First-principles data

formula	case	theory	remark	result
melt-quenched amorphous InGaZnO4 (quench rate 3 K/ps)	In atom (bonded to 5 O; 3.97 Å from the defect) at an O vacancy (charge 0; the missing O was bonded to 1 In, 1 Ga and 2 Zn; nearest metals Zn at 1.4 Å, Zn at 1.7 Å, In at 2.3 Å, Ga at 2.7 Å and Ga at 3.1 Å)	r²SCAN	such values missed their lab check, which had only other elements; a learned potential made the glass; includes a lasting rearrangement of the glass	¹¹⁵In C_Q -103 MHz; η_Q 0.52
amorphous SiO2 with 4.1 OH per 100 Å² of surface	reaction O-[C5H13O2Si]* + Hf(OtBu)4 → O-Hf(OtBu)3* + [C5H13O2Si]OtBu (Hf(OtBu)4 = tetrakis(tert-butoxo)hafnium) at a full inhibitor layer of trimethoxy(propyl)silane (bound by Si(nPr)(OMe)3 + H* → SiC5H13O2* + CH4O; 2.8 per nm²), less one molecule per cell,, cell footprint 1.45 nm²	HSE06-D3(BJ)//r2SCAN+rVV10	not checked against measurements; one patch of a glass that a learned potential made; the separated products may be too high; the slab has a lower form	reaction energy including product desorption, relative to the separated reactants -0.40 eV